Simulation summary

With the equilibrium of acceptors and holes (r²SCAN, with DD-RSH-CAM's dopant levels and band edges), we obtain for CaWO4 (I41/a) (put: acceptor, on: cation, density: 19, kelvin: 700, level: ddrsh) a log10 of the free hole concentration in cm⁻³ at 700 K of 2.9 and an E$_F$ − E$_{VBM}$ (T = 700 K) of 2.54 eV.
Calculations on chalcopyrite MgSnP$_2$ (put: Na, on: Mg, density: 19, kelvin: 700, level: hse06-edges, depth: 0.99) with py-sc-fermi, on r²SCAN's energies with HSE06's band edges (remark: with a chosen level of 0.99 eV) yield a log10 of the free hole concentration in cm⁻³ at 700 K of 11.8 and an E$_F$ − E$_{VBM}$ (T = 700 K) of 1.11 eV.